{"compound": "monoclinic HfO2", "space_group": "P21/c, no. 14", "system": "vacancy–vacancy defect pair (Vac_Hf–Vac_O), charge -3, spin 1/2, on the O site with 3 Hf at a mean 2.08 Å, about C1 symmetry, nucleus: Hf with 7 O at 2.05 to 2.25 Å, 3.37 Å from the atom with the most spin", "method": "HSE06", "remark": "hardly checked against measurements for such a metal; the orbital term is left out, and may be large; the isotropic part lacks core polarization", "smallest-magnitude principal value of the ¹⁷⁷Hf hyperfine tensor [MHz]": 22.2, "hafnium-177 hyperfine interaction tensor eigenvalue with the middle absolute value [MHz]": 23.3, "¹⁷⁷Hf HFC principal value Aii (greatest in magnitude) [MHz]": 24.3}